Simulation summary

## amorphous SiO$_2$ surface with an OH density of 4.1 nm⁻², tetrakis(tert-butoxo)hafnium adsorbed on a full inhibitor layer of butylphosphonic acid (bound by BuPO3H2 + OH* → PC4H10O3* + H2O; 3.4 per nm²), 1.45 nm² cell
HSE06-D3(BJ)//r2SCAN+rVV10 results
remark: not checked against measurements; crowded by its periodic images; one patch of a glass that a learned potential made; the slab has a lower form
molecular adsorption energy (negative if bound): -1.10 eV